## Sn1 Zr3 [Pm-3m], As_Sn, 1 in 8
DFT (LDA) results
density of states within about 0.4 eV of the Fermi level: 1.180 states/eV per atom

## ordered Hf0.5Zr0.5Ni2 [F-43m], Hf_Ni^0, 24-atom cell
optB86b-vdW results
density of states within about 0.4 eV of the Fermi level: 0.921 states/eV per atom

## Co1 Ir2 Mo1 [Amm2], V_Ir^0 (site 2 of 3), 32-atom cell
hybrid DFT (HSE06) results
density of states within about 0.4 eV of the Fermi level: 0.428 states/eV per atom
spin polarisation near the Fermi level: 13.24 %
largest spin moment on one atom: 2.004 μB

## Ba1 O6 Pt1 Ru1 [P312]
hybrid DFT (HSE06) results
remark: doubtful: the run may have ended in a false, metastable or unconverged electronic or spin state
density of states within about 0.4 eV of the Fermi level: 0.228 states/eV per atom
spin polarisation near the Fermi level: 96.54 %

## Ga3 Sb3 Zr10 [P-62m]
DFT (LDA) results
density of states within about 0.4 eV of the Fermi level: 0.639 states/eV per atom

## Cu1 O4 Rh2 [Fd-3m], V_Cu^0, 28-atom cell
DFT-PBEsol results
density of states within about 0.4 eV of the Fermi level: 0.860 states/eV per atom
spin polarisation near the Fermi level: -7.39 %
net spin moment of the cell: 1.292 μB
largest spin moment on one atom: 0.138 μB

## Ba1 La2 Mg3 [P4/mmm], V_La^0, 24-atom cell
MS-PBEl results
density of states within about 0.4 eV of the Fermi level: 1.044 states/eV per atom

## hexagonal WC [P-6m2], In_W, 1 in 18
r2SCAN+D3(BJ) results
density of states within about 0.4 eV of the Fermi level: 0.204 states/eV per atom

## As1 Mg2 Ni3 [P63/mmc]
r2SCAN-L results
density of states within about 0.4 eV of the Fermi level: 0.516 states/eV per atom

## Au1 Bi6 Ni2 Pt1 [Pm]
SG4 results
density of states within about 0.4 eV of the Fermi level: 0.462 states/eV per atom
energy of mixing from NiAuBi3 and NiPtBi3 in the P21/m structure: -2.778 meV/atom

## CuPt-ordered In0.5Ga0.5Sb
rev-vdW-DF2 results
density of states within about 0.4 eV of the Fermi level: 0.061 states/eV per atom

## L12 Fe3Ga, Li_Fe, 1 in 24
DFT (r2SCAN) results
density of states within about 0.4 eV of the Fermi level: 0.438 states/eV per atom
spin polarisation near the Fermi level: -42.96 %
net spin moment of the cell: 55.18 μB
largest spin moment on one atom: 2.563 μB

## O12 Ta1 Ti5 [C2/m]
DFT-PBEsol results
density of states within about 0.4 eV of the Fermi level: 0.454 states/eV per atom

## Ti1 W1 [Pmmn], V_Ti^0 (next to 8 Ti and 6 W), 32-atom cell
DFT (r2SCAN) results
density of states within about 0.4 eV of the Fermi level: 1.051 states/eV per atom

## Pd3Ge4 [R-3m], Zn substituting for Pd (next to 7 Ge and 1 Pd), 1 in 12
DFT-PBEsol results
density of states within about 0.4 eV of the Fermi level: 0.384 states/eV per atom

## Ca1 Pb3 [Pm-3m]
SCAN+rVV10 results
remark: doubtful
density of states within about 0.4 eV of the Fermi level: 0.481 states/eV per atom

## Co2 Fe1 Ge1 Si1 [Pmma]
AM05+SOC results
density of states within about 0.4 eV of the Fermi level: 0.873 states/eV per atom
largest spin moment on one atom: 2.020 μB
largest orbital moment on one atom, in size: 0.044 μB

## Mo1 Nb3 Ta1 W3 [R3m]
r2SCAN+SOC results
density of states within about 0.4 eV of the Fermi level: 0.726 states/eV per atom

## SrHfP2 [R3m]
DFT (r2SCAN) results
density of states within about 0.4 eV of the Fermi level: 0.127 states/eV per atom

## Pu1 Rh3 [Pm-3m], V_Pu^0, 32-atom cell
LDA+SOC results
density of states within about 0.4 eV of the Fermi level: 1.870 states/eV per atom
net spin moment of the cell: 18.81 μB
largest spin moment on one atom: 3.323 μB
largest orbital moment on one atom, in size: 2.755 μB

## Pd4 Sc5 Zn1 [P4/mmm], Sc_Zn^0, 40-atom cell
DFT-PBEsol results
density of states within about 0.4 eV of the Fermi level: 0.870 states/eV per atom

## Pt5Se8Te2 [P-1], S substituting for Se (site 1 of 4), 1 in 16
DFT (r2SCAN) results
density of states within about 0.4 eV of the Fermi level: 0.249 states/eV per atom

## Tl2WCl4Br2 [C2/m], neutral Cl-on-Br antisite, 36-atom cell
DFT-PBEsol results
density of states within about 0.4 eV of the Fermi level: 0.766 states/eV per atom

## Ti3PtSe6 [R-3], neutral Pt-on-Ti antisite (site 2 of 2), 30-atom cell
DFT (r2SCAN) results
remark: doubtful: the average over energy may be far from the value at the Fermi level itself, and can even change the other way
density of states within about 0.4 eV of the Fermi level: 0.518 states/eV per atom

## Al4 Mo2 Sc1 [I4/mmm]
LAK results
density of states within about 0.4 eV of the Fermi level: 0.434 states/eV per atom

## L12 TaCo3, Be_Co, 4.17% Be
HSE03 results
density of states within about 0.4 eV of the Fermi level: 0.405 states/eV per atom

## Mo4 Ta5 [P-3m1], Nb_Ta (site 3 of 3), 1 in 20
DFT (r2SCAN) results
density of states within about 0.4 eV of the Fermi level: 0.786 states/eV per atom

## C1 La1 Sc1 [Pmmn], Ba_La, 1 in 12
DFT-PBEsol results
density of states within about 0.4 eV of the Fermi level: 0.945 states/eV per atom

## Nb1 O1 [Pm-3m], Pt_Nb, 1 in 12
hybrid DFT (HSE06) results
density of states within about 0.4 eV of the Fermi level: 0.279 states/eV per atom

## Ag4 Al3 Ca2 Mg1 [P-4m2], Mn_Mg, 1 in 4
DFT (r2SCAN) results
density of states within about 0.4 eV of the Fermi level: 0.485 states/eV per atom
spin polarisation near the Fermi level: -1.89 %
net spin moment of the cell: 4.097 μB
largest spin moment on one atom: 4.305 μB

## S1 Sc5 Se3 Si1 [Cm]
AM05 results
density of states within about 0.4 eV of the Fermi level: 0.469 states/eV per atom

## Ag1 In2 Sn2 [I4mm], V_In^0 (next to 4 Ag, 4 In and 4 Sn), 25-atom cell
DFT (r2SCAN) results
density of states within about 0.4 eV of the Fermi level: 0.411 states/eV per atom